Computed values

At the LDA level, the point defect V_Ir^{0} (next to 8 Ir and 5 Si) in Ir3CoSi2 [Pmc21] (calculated in a cell of 24 atoms) shows a DOS within ~0.4 eV of EF of 0.786 states/eV per atom, a degree of spin polarisation around EF of -8.41 %, a net spin magnetic moment per cell of 1.603 μ_B and a highest spin magnetic moment among all atomic sites of 0.428 μ_B. According to r²SCAN, the point defect Ag_Au in Mg2YAu2 [I4/mmm] (site fraction 1/10) has a DOS within ~0.4 eV of EF of 0.507 states/eV per atom. At the HISS level, RhAg7 [Fm-3m] shows a DOS within ~0.4 eV of EF of 0.286 states/eV per atom. At the r²SCAN level, the point defect Ca_Ba in BaPdNiZn [R3m] (site fraction 1/8) shows a DOS within ~0.4 eV of EF of 0.524 states/eV per atom. At the OFR2 level, Ti2NbGe2 [P4/mbm] shows a DOS within ~0.4 eV of EF of 0.544 states/eV per atom. According to r²SCAN, the point defect Pd_Ni (site 2 of 4) in RhCo5Ni4 [P1] (site fraction 1/12) has a DOS within ~0.4 eV of EF of 0.962 states/eV per atom, a degree of spin polarisation around EF of -70.09 %, a net spin magnetic moment per cell of 39.41 μ_B and a highest spin magnetic moment among all atomic sites of 2.035 μ_B. At the MS-B86bl level, the point defect Na_Mo in delta1-MoN (site fraction 1/27) shows a DOS within ~0.4 eV of EF of 0.502 states/eV per atom. At the HSE06 level, the point defect K_Ca in BaSrCaFeO6 [F-43m] (site fraction 1/4) shows a DOS within ~0.4 eV of EF of 0.130 states/eV per atom, a degree of spin polarisation around EF of -68.27 %, a net spin magnetic moment per cell of 13 μ_B and a highest spin magnetic moment among all atomic sites of 2.765 μ_B. According to rev-vdW-DF2, Nb3Se2 [I4/mmm] has a DOS within ~0.4 eV of EF of 0.537 states/eV per atom. According to BEEF-vdW, CuSn2Sb3 [Cc] has a DOS within ~0.4 eV of EF of 0.160 states/eV per atom. According to LDA, RuPd7 [Fm-3m] has a DOS within ~0.4 eV of EF of 1.597 states/eV per atom. According to PBEsol, a neutral Cu vacancy (next to 11 Cu and 1 P) in Cu8P [I4/mmm] (27-atom cell) has a DOS within ~0.4 eV of EF of 0.331 states/eV per atom. At the GAM level, SrInBi2 [P4/mmm] shows a DOS within ~0.4 eV of EF of 0.512 states/eV per atom. At the HSE12s level, the point defect Al_C (site 1 of 3) in Cu2C3S3 [P-1] (site fraction 1/12) shows a DOS within ~0.4 eV of EF of 0.177 states/eV per atom. At the HSE06 level, the point defect V_S^{0} (next to 3 Mo) in NbMo3S3Se5 [Cm] (calculated in a cell of 24 atoms) shows a DOS within ~0.4 eV of EF of 0.243 states/eV per atom. At the PBEsol level, the point defect Ga_Al^{0} in Ru3GaAl2 [Cmmm] (calculated in a cell of 24 atoms) shows a DOS within ~0.4 eV of EF of 0.762 states/eV per atom.